Computed values

LDA gives rhenium diboride (P6_3/mmc, hexagonal) an average DOS within approximately ±0.4 eV of the Fermi level of 0.353 states/eV per atom.
r2SCAN+D3(BJ) predicts that TaSn2Pt2Se10 (P-3m1, trigonal) has an average DOS within approximately ±0.4 eV of the Fermi level of 0.196 states/eV per atom.
WC gives CaMnO2 (P4/mmm, tetragonal) (spins up-down-up-down) an average DOS within approximately ±0.4 eV of the Fermi level of 0.258 states/eV per atom, a maximum site-projected spin moment of 2.641 μB and an E − E(FM start) of -45.74 meV per Mn atom.
r²SCAN predicts that Rh3Co13 (Cmm2, orthorhombic) (+2% biaxial strain in the (010) plane) has an average DOS within approximately ±0.4 eV of the Fermi level of 0.883 states/eV per atom, a degree of spin polarisation around E_F of -58.02 % and a maximum site-projected spin moment of 1.966 μB.
r²SCAN predicts that C4N5Se3 (P-1, triclinic) has an average DOS within approximately ±0.4 eV of the Fermi level of 0.186 states/eV per atom.
PBEsol predicts that Ni5O8 (F-43m) has an average DOS within approximately ±0.4 eV of the Fermi level of 0.437 states/eV per atom and a maximum site-projected spin moment of 0.988 μB.
r²SCAN gives PdPtBi2O8 (P2/m, monoclinic) (+0.5% biaxial strain in the (100) plane) an average DOS within approximately ±0.4 eV of the Fermi level of 0.337 states/eV per atom.
LDA gives Cr4AgZnSe8 (F-43m, cubic) an average DOS within approximately ±0.4 eV of the Fermi level of 0.334 states/eV per atom, a degree of spin polarisation around E_F of 69.98 % and a maximum site-projected spin moment of 2.730 μB.
PBEsol predicts that alpha-CV2 (-2% uniaxial strain along [100]) has an average DOS within approximately ±0.4 eV of the Fermi level of 0.666 states/eV per atom, an energy difference ΔE with respect to the unstrained lattice of 4.961 meV per atom and a uniaxial stress (+ tensile, − compressive) of -6.985 GPa.
rev-vdW-DF2 gives Zr2WReS8 (Pmm2, orthorhombic) an average DOS within approximately ±0.4 eV of the Fermi level of 0.435 states/eV per atom.
LDA gives Cu2CoS3 (Pmmn, orthorhombic) (+1% uniaxial strain along [001], other dimensions held) an average DOS within approximately ±0.4 eV of the Fermi level of 0.708 states/eV per atom.
r²SCAN gives Cr5B3 (I4/mcm, tetragonal) (-0.75% biaxial strain in the (001) plane) an average DOS within approximately ±0.4 eV of the Fermi level of 0.743 states/eV per atom, an energy difference ΔE with respect to the unstrained lattice of 2.078 meV per atom and an average in-plane stress (σ_xx + σ_yy)/2 (tensile > 0) of -4.909 GPa.
optB86b-vdW predicts that Lu2AsTe (P6_3/mmc, hexagonal) has an average DOS within approximately ±0.4 eV of the Fermi level of 0.388 states/eV per atom.
MS1 gives TaNbW2Co8 (P3m1, trigonal) (-4.5% uniaxial strain along [1-100], other dimensions held) an average DOS within approximately ±0.4 eV of the Fermi level of 1.230 states/eV per atom.
GFN1-xTB (tight binding) predicts that TaW3S4Se4 (Imm2) (-0.8% biaxial strain in the (010) plane) has an average DOS within approximately ±0.4 eV of the Fermi level of 0.455 states/eV per atom.
WC gives TiAg6Al5 (Cmmm) (+1.5% biaxial strain in the (001) plane) an average DOS within approximately ±0.4 eV of the Fermi level of 0.454 states/eV per atom.
HSE06 gives Sc6AsP2Sb3 (C2/m, monoclinic) (-1% biaxial strain in the (010) plane) an average DOS within approximately ±0.4 eV of the Fermi level of 0.142 states/eV per atom, an energy difference ΔE with respect to the unstrained lattice of 2.314 meV per atom and an average in-plane stress (σ_xx + σ_yy)/2 (tensile > 0) of -1.701 GPa.
WC gives Sc5Ge3 (P6_3/mcm, hexagonal) (+3% biaxial strain in the (0001) plane) (remark: doubtful: the average over energy may be far from the value at the Fermi level itself, and can even change the other way) an average DOS within approximately ±0.4 eV of the Fermi level of 0.772 states/eV per atom.
LDA gives Sc4CSeS2 (P-1, triclinic) (+2.4% biaxial strain in the (001) plane) an average DOS within approximately ±0.4 eV of the Fermi level of 0.363 states/eV per atom.
PBEsol+D3(BJ) predicts that NpSi3 (P4/mmm) (+2.4% biaxial strain in the (001) plane, other dimensions held) has an average DOS within approximately ±0.4 eV of the Fermi level of 1.120 states/eV per atom, a maximum site-projected spin moment of 2.210 μB, an energy difference ΔE with respect to the unstrained lattice of 17.57 meV per atom and an average in-plane stress (σ_xx + σ_yy)/2 (tensile > 0) of 7.173 GPa.
vdW-DF predicts that Ti2IrCo (R-3m) has an average DOS within approximately ±0.4 eV of the Fermi level of 0.855 states/eV per atom and a maximum site-projected spin moment of 1.086 μB.
PBEsol predicts that In2Au4SbBi (Fmmm) has an average DOS within approximately ±0.4 eV of the Fermi level of 0.382 states/eV per atom.
optB88-vdW predicts that Mn2Ge (P6_3/mmc, hexagonal) (spins ferromagnetic) has an average DOS within approximately ±0.4 eV of the Fermi level of 0.982 states/eV per atom, a degree of spin polarisation around E_F of -12.93 % and a maximum site-projected spin moment of 2.340 μB.
PBEsol gives Ba8LaYN10 (P4, tetragonal) an average DOS within approximately ±0.4 eV of the Fermi level of 1.008 states/eV per atom.
LDA gives In4Al2N5As (P3m1, trigonal) an average DOS within approximately ±0.4 eV of the Fermi level of 0.188 states/eV per atom.
optPBE-vdW gives VSnO4 (I4_1md, tetragonal) (spins up-up-down-down) an average DOS within approximately ±0.4 eV of the Fermi level of 0.376 states/eV per atom, a maximum site-projected spin moment of 0.921 μB and a relative energy (FM start = 0) of 32.42 meV per V atom.
rev-vdW-DF2 gives Hf3ZrSe3Te5 (P3m1, trigonal) (at 4 GPa) an average DOS within approximately ±0.4 eV of the Fermi level of 0.297 states/eV per atom.
TM gives Sc9Al3N2 (P-3m1) (at 16 GPa) (remark: doubtful: the average over energy may be far from the value at the Fermi level itself, and can even change the other way) an average DOS within approximately ±0.4 eV of the Fermi level of 0.688 states/eV per atom.
LDA predicts that MnAl2Ge (Cmcm, orthorhombic) (no spin) has an average DOS within approximately ±0.4 eV of the Fermi level of 0.575 states/eV per atom and an E − E_FM (FM-initialized reference) of 0.00 meV per Mn atom.
r²SCAN gives Ni5AgCu4In2 (Cm, monoclinic) an average DOS within approximately ±0.4 eV of the Fermi level of 0.516 states/eV per atom.
LDA predicts that SnPt3S4Se4 (P3m1, trigonal) (at 1 GPa) has an average DOS within approximately ±0.4 eV of the Fermi level of 0.177 states/eV per atom.
HSE06 gives Mo16AgAu (C2/m, monoclinic) (on the lattice of Ta16AgAu) (remark: doubtful: a control may not isolate what it is meant to, or may not be quite as described) an average DOS within approximately ±0.4 eV of the Fermi level of 0.697 states/eV per atom.